Ti-Fe-Al compound TiFe₁₄Al (No. 65); DFT-r2SCAN; density 7.40 g/cm³; energy above competing phases 16 meV/atom; cohesive energy 4.68 eV/atom; states at Fermi level 0.53 per eV per atom
Sc2Ir5GaB2 (P4/mbm); DFT-r2SCAN; density 14.24 g/cm³; energy above competing phases -88 meV/atom; cohesive energy 6.80 eV/atom; states at Fermi level 0.11 per eV per atom
Ti-Ru-Al compound Ti₅Ru₆Al (No. 71); DFT-r2SCAN; density 8.49 g/cm³; energy above competing phases -4 meV/atom; cohesive energy 6.26 eV/atom; states at Fermi level 0.23 per eV per atom
beta-V₄As₃; DFT-PBEsol; density 7.10 g/cm³; energy above competing phases 52 meV/atom; states at Fermi level 0.80 per eV per atom